DFT results

BEEF-vdW on rev-vdW-DF2 geometries gives an ordered monolayer of the thiol C11H24OS (R-SH → RS* + ½ H2, R = 11-hydroxyundecyl) on clean Cu(100) single-crystal surface (remark: this kind of calculation missed its lab check; without the metal adatoms that real thiolates bind) a packing density with the lowest energy per molecule among 3.94, 4.51 and 5.26 of 4.51 molecules/nm².

rev-vdW-DF2//r2SCAN+rVV10 predicts that the reaction OH* + aniline → NHPh* + H2O on α-cristobalite SiO2(101) slab terminated by single silanols at a coverage of 4.9 nm⁻² (A = 1.63 nm² per cell) (remark: r2SCAN+rVV10 missed its lab check on barriers) has an activation barrier relative to the adsorbed state of 1.65 eV and an ETS relative to the separated reactants of 0.88 eV.

HSE06 gives W incorporated on the Hf sublattice in HfZrO4 (Pc, #7) (total magnetization (μB): 1 for q = +1, 2 for q = 0) (remark: such barriers missed their lab check, and real ones can be far lower) an electron capture barrier Eb (classical, CCD, initial charge state q = +1) of 0.43 eV and a nonradiative electron capture barrier in the Marcus approximation, charge state +1 before capture of 0.40 eV.

r2SCAN predicts that wurtzite ZnO with Ca on 8.33% of the cation sites ((0001) film at -3% biaxial strain, one quasi-random Zn44Ca4O48 cell, single domain) (remark: the same calculation in r2SCAN+rVV10 missed its lab check) has an effective d33 of a film clamped by its substrate, along the film normal of 3.84 pm/V.

r2SCAN gives an O atom (bonded to 1 In and 3 Zn; 1.89 Å from the defect) at an O vacancy holding one H (charge -1; as H on metal; the missing O was bonded to 1 In and 2 Zn; nearest metals Zn at 1.8 Å, In at 2.1 Å, Zn at 2.8 Å, Zn at 2.8 Å and Zn at 3.0 Å) in a-In–Ga–Zn–O with cation ratio In:Ga:Zn = 1:3:6 (remark: such values missed their lab check; a learned potential made the glass; it may ionize in a larger cell; metals trap two of the electrons, and in HSE06 such forms are almost never as stable as charge +1) a ¹⁷O NMR quadrupolar coupling parameter C_Q of -1.82 MHz and a quadrupolar asymmetry parameter ηQ of 0.82.

transition-state theory on r2SCAN+rVV10 gives the reaction O-GaMe2* + H2O → O-GaMe(OH)* + CH4 (co-reactant's ligand exchange; following O-H* + GaMe3 → O-GaMe2* + CH4; the grafted Ga is bonded to one O and one OH of the surface) on hydroxylated β-Ga2O3(010) with 5.8 terminal and 5.8 bridging OH/nm² (A = 1.37 nm² per surface cell) (remark: this method missed its lab check on barriers) a log10 r (r in s⁻¹ per free site), from the gas phase at 1 Torr and 200 °C of 2.6, a log10 r (r in s⁻¹ per free site), from the gas phase at 1 Torr and 300 °C of 2.4, a log10 r (r in s⁻¹ per free site), from the gas phase at 1 Torr and 400 °C of 2.3, a log10(k/s⁻¹) from the adsorbed state at 100 °C of 2.3, a log10(k/s⁻¹) from the adsorbed state at 200 °C of 4.5 and a log10(k/s⁻¹) from the adsorbed state at 300 °C of 5.9.

HSE06-D3(BJ)//r2SCAN+rVV10 gives the reaction O-H* + MoO2Cl2 → O-MoO2Cl* + HCl at a full inhibitor layer of iodoethane (bound by EtI + H* → C2H5* + HI; 4.5 per nm²) on amorphous Al2O3 with 7.2 OH per nm² (1.11 nm² cell) (remark: not checked against measurements; a higher saddle may lie on the way; an unconfirmed saddle; one patch of a glass that a learned potential made; the slab has a lower form) an ETS relative to the separated reactants of -0.53 eV and an activation barrier relative to the adsorbed state of 0.53 eV.

r2SCAN+rVV10 gives As incorporated on the Cd sublattice in greenockite (CdS) a closest arsenic–sulfur distance, charge state +3 of 2.21 Å and an off-centre displacement of the As atom at charge +3 of 0.01 Å.